The (110) surface plane of LaYAgCu (F-43m) (7.6 Å thin film) was studied in PBEsol, where its surface energy γ equals 0.99 J/m^2.
Within SCAN+rVV10, Tc_Os in OsHCl6 (C2/m) (substitution level 1/4) is found to have a net magnetic moment of the simulation cell (spin only) of 1 Bohr magnetons and a largest local magnetic moment (spin contribution) of 1.893 Bohr magnetons.
Within PBEsol, the (001) surface plane of WPt2 (Cmcm) (6.8 Å thin film) is found to have a workfunction of 5.38 eV.
Zn_As in a sheet of AsP (substitution level 1/16) was studied in PBEsol (remark: doubtful: a missing or small moment may come from starting with too little spin, or none), where its workfunction equals 5.37 eV.
Within PBEsol, the (100) surface plane of MgHg2Te3 (Imm2) (9.2 Å thin film) is found to have an electron affinity (EA) of 4.08 eV.
Within r2SCAN+rVV10, MgTaNi2 (P4/mmm) is found to have a volume per atom of 14.7 Å3/atom.
Within OFR2, a neutral N interstitial in Sr5Cu2O8 (I4/mmm) (45-atom cell) (remark: doubtful) is found to have a net magnetic moment of the simulation cell (spin only) of 0.012 Bohr magnetons and a largest local magnetic moment (spin contribution) of 0.004 Bohr magnetons.
Within r²SCAN, V_Ca× (16-fold site) in Ca3Pt7Cu2 (C2/m) (36-atom cell, chemical potentials of the pure elements) is found to have an energy of formation of 3.26 eV.
Within rVV10, As_Sb (site 3 of 4) in HgGa4Sb4Te (R3m) (substitution level 1/16) (remark: doubtful: it includes the strain energy of another functional's geometry) is found to have an energy of substitution of -0.14 eV.
Within CAM-B3LYP, TlMo2O2Cl7 (P-1) (remark: doubtful) is found to have a calculated maximum gap around the Fermi energy of 5.637 eV.
Rb2K4Tl2SeCl7 (P1) (middle pair) was studied in r2SCAN+D3(BJ)-ATM (remark: doubtful: it includes the strain energy of another functional's geometry), where its energy of the pair relative to the two isolated defects equals -1.167 eV.
CaLaPd4Ga2 (P-6m2) was studied in WC, where its mean density of states in a window of roughly ±0.2 eV centred on EF equals 0.503 states/eV per atom.
V_H× (1-fold site) in KH3Cu2P2O8F2 (C2/m) (supercell of 36 atoms) was studied in PBEsol+DMFT, where its max. long-lived d moment (PM state) equals 1.137 Bohr magnetons and its instantaneous d-shell moment (maximum over sites) equals 1.231 Bohr magnetons.
The (100) surface of CaB2C2 (I4/mcm) (5.3 Å film) was studied in revTPSS, where its calculated band gap Eg equals 1.92 eV.
Within HSE06, the (11-20) surface of LaLuO3 (P63/mmc) (3.8 Å film) is found to have an electron affinity (EA) of 1.58 eV.
Cu4AlGa3Se2Te6 (P1) was studied in r²SCAN, where its mixing energy relative to Cu2Ga2SeTe3 and Cu2Al2SeTe3 in the Cm structure equals 0.574 meV per atom.
A sheet of Hf2SnS6 (P-31m) (3 layers) was studied in r2SCAN+D3(BJ), where its electron affinity (EA) equals 5.84 eV.
The (10-10) surface of La3PdSn3Ge2 (P-62m) (6.6 Å film) was studied in HSE06, where its mean density of states in a window of roughly ±0.2 eV centred on EF equals 0.471 states/eV per atom.
V_Hg× in Ba2HgPSb (P-1) (supercell of 30 atoms) was studied in M05, where its calculated maximum gap around the Fermi energy equals 1.881 eV and its calculated energy separation between the highest filled and lowest empty states equals 1.881 eV.
Within r²SCAN, V_Ni× in Mg2Ni3As (R-3m) (supercell of 24 atoms) is found to have a mean outward displacement of first-shell atoms from the defect site of 0.003 angstrom and a largest displacement of a host atom of 0.039 angstrom.
Within PBEsol, As substituting for O (site 2 of 3) in Fe3O4 (Cmcm) (1 in 24) (remark: doubtful: the cells may differ in a second way, such as a distortion that only some of them made, so their differences needn't come from the stated change) is found to have a mean density of states in a window of roughly ±0.4 eV centred on EF of 0.602 states/eV per atom, a near-EF spin polarization of 3.41 % and a net magnetic moment of the simulation cell (spin only) of 1.444 Bohr magnetons.
Within r²SCAN, La2CrGa6 (Fm-3m) (remark: not the ground state) is found to have a calculated band gap Eg of 0.00 eV.
Within PBEsol, a (110) film of K2Li2SnTe4 (about 9 Å thick (on the ordered crystal's own axes), with S for the outermost Te) is found to have a calculated direct band gap of 1.554 eV.
HfIr2Zn (Fm-3m) was studied in PBEsol, where its heat of formation equals -0.69 eV/atom.